DFT results

With HSE06, we obtain for Ca2YTaO6 in Pc a calculated band gap E$_g$ of 6.11 eV.
With r²SCAN, we obtain for Mg5Rh6P in Immm an interband imaginary permittivity ε″ at 3 eV of 11 and an interband imaginary permittivity ε″ at 5 eV of 7.1.
Calculations on Au3Ge2Bi2 in C2/m with r2SCAN+rVV10 (remark: metallic, and in good metals electrons carry most of the heat) yield a bulk-to-shear modulus ratio of 5.84, a speed of sound (longitudinal) of 2.64 km/s, a transverse wave speed c$_T$ of 0.99 km/s, an average sound speed v$_{avg}$ of 1.12 km/s, a T$_D$ of 115 K and a theoretical minimum κ$_L$ of 0.31 W/mK.
Calculations on MgPd5P in P4/mmm with r²SCAN yield a DOS at E$_F$ of 0.26 per eV per atom.
With r²SCAN, we obtain for rhombohedral Bi2MgSnO6 in #146 a V/N of 13.3 Å3/atom.
Calculations on AuNiTaTi in P4mm, tetragonal with r²SCAN yield a ρλ figure of merit along the worst transport axis of 22.6 ×10⁻¹⁶ Ω m².
Calculations on SnCrMnO$_6$ in P4$_2$nm, tetragonal with r2SCAN+U yield a bulk modulus K of 233 GPa.
Calculations on Zn$_2$Rh$_3$Ta in Cmmm, orthorhombic with r²SCAN yield a N_5d(E$_F$) of Ta in states/(eV·Ta atom) of 0.41, a N_4d(E$_F$) of Rh in states/(eV·Rh atom) of 0.32 and a N_3d(E$_F$) of Zn in states/(eV·Zn atom) of 0.005.
With HSE06, we obtain for Ca5AgCl12 in C2/m a calculated band gap E$_g$ of 1.57 eV.
Calculations on ScBi$_2$K$_3$Te$_6$ in C2/m, monoclinic with r2SCAN shifted to the HSE06 gap + SOC yield a calculated onset–gap separation (E$_{onset}$ − E$_{gap}$) of 0.30 eV, a direct absorption onset at α = 10 μm⁻¹ of 1.70 eV, an absorption coefficient at 589 nm from direct transitions of 26 per μm and an ideal solar cell efficiency η (thickness L = 0.5 μm, direct absorption) of 22.6 %.
Calculations on Ca$_3$SiP$_4$ in Pnma, orthorhombic with r²SCAN yield a Si 3p PDOS per atom integrated over occupied states of 2.6, a P 3p PDOS per atom integrated over occupied states of 4.3 and a VBM-referenced center of mass of the occupied P 3p partial DOS of -2.39 eV.
Calculations on AuICl2 in Pnma with r2SCAN+rVV10 yield an absolute value of the nuclear quadrupole coupling constant of chlorine of 54.1 MHz and a highest Cl NQR frequency of 27.3 MHz.
Calculations on PdInBi in F-43m with r²SCAN yield a Pd 4d PDOS per atom integrated over occupied states of 9.3, a centroid of the occupied Pd 4d PDOS (E$_F$ = 0) of -3.40 eV, an In 5s PDOS per atom integrated over occupied states of 1.3, a centroid of the occupied In 5s PDOS (E$_F$ = 0) of -5.53 eV, an In 5p PDOS per atom integrated over occupied states of 1.8 and a Bi 6s PDOS per atom integrated over occupied states of 1.7.
With r²SCAN, we obtain for Mg2BiH in Pnma an average electron effective mass of 0.33 m_e.
Calculations on MnVZr in Imma, orthorhombic with r²SCAN yield a nearest-neighbour V–V distance of 2.58 Å, a first-neighbor distance r(V–Mn) of 2.59 Å and a first-neighbor distance r(Zr–V) of 3.01 Å.
With r2SCAN+rVV10, we obtain for Gd(NO3)3 in P21/c a band-gap shift per unit pressure of -10.0 meV/GPa, a calculated change in band gap per unit volumetric strain of 0.24 eV, a calculated dE_g^dir/d ln V of 0.14 eV, a volume dependence of the magnetic moment, ∂ln m/∂ln V of 0.00 and a K of 24.5 GPa.
Calculations on InCoSc$_2$ in P4/mmm, tetragonal with r²SCAN yield an interband imaginary permittivity ε″ at 0.5 eV of 28, an interband imaginary permittivity ε″ at 0.75 eV of 27, an interband imaginary permittivity ε″ at 1 eV of 15, an interband imaginary permittivity ε″ at 1.25 eV of 14, an interband imaginary permittivity ε″ at 1.5 eV of 15 and an interband imaginary permittivity ε″ at 2 eV of 15.
With r²SCAN, we obtain for BiP5 in P21/m a ΔH$_f$ of 0.04 eV atom⁻¹.
With r²SCAN, we obtain for In$_9$Pd$_2$Ba$_3$ in Immm, orthorhombic a G of 26.2 GPa, a Young's modulus of 65.2 GPa, a Poisson ratio of 0.25, a theoretical density of 7.13 g/cm³, a K of 41.1 GPa and an A^U of 0.28.
With r²SCAN, we obtain for Pd$_4$FeMn in Cmmm, orthorhombic a single-crystal elastic constant C11 of 214 GPa, a single-crystal elastic constant C12 of 144 GPa, a single-crystal elastic constant C13 of 118 GPa, a single-crystal elastic constant C22 of 210 GPa, a single-crystal elastic constant C23 of 149 GPa and a single-crystal elastic constant C33 of 217 GPa.
With r²SCAN, we obtain for MgAuGe in F-43m an interband imaginary permittivity ε″ at 3 eV of 12 and an interband imaginary permittivity ε″ at 5 eV of 7.4.
With HSE06, we obtain for PdAg$_3$Br$_7$ in Cm, monoclinic a calculated minimum direct band gap of 1.10 eV and a calculated electronic band gap E$_g$ with SOC included of 0.80 eV.
With r²SCAN, we obtain for BaYbZn2Sn2 in P-3m1 an absolute value of the nuclear quadrupole coupling constant of zinc of 19.2 MHz, a highest Zn NQR frequency of 5.77 MHz, a principal EFG component V$_{zz}$ at the Sn site of -4.94 ×10²¹ V/m² and an EFG asymmetry (Sn) of 0.00.
Calculations on SnPd$_6$La$_2$ in P-3m1, trigonal with r²SCAN yield a Re ε$_r$ at 633 nm wavelength of 2.8 and an imaginary part of the dielectric constant at a wavelength of 633 nm of 21.